r²SCAN + spin-orbit coupling gives p-type conduction in ordered ZnSnSb1.5P0.5 (C2, no. 5) (remark: The undoped crystal's own electrons and holes change the coefficient by 10 μV/K or more up to 10¹⁹ per cm³ at 600 K and up to 10¹⁹ at 900 K, and the second set's often at heavier doping and lower temperature too. Those values, of which some even have their sign reversed, hang on the gap, and on giving electrons and holes the same relaxation time. r2SCAN usually makes a gap too narrow. HSE06 gives these bands a gap of 0.55 eV) a peak relaxation-time-normalized power factor at 300 K with S at least 100 μV K⁻¹ in absolute value of 3.8 ×10¹⁰ W/(m K² s), a peak relaxation-time-normalized power factor at 600 K with S at least 100 μV K⁻¹ in absolute value of 17 ×10¹⁰ W/(m K² s) and a peak relaxation-time-normalized power factor at 900 K with S at least 100 μV K⁻¹ in absolute value of 38 ×10¹⁰ W/(m K² s).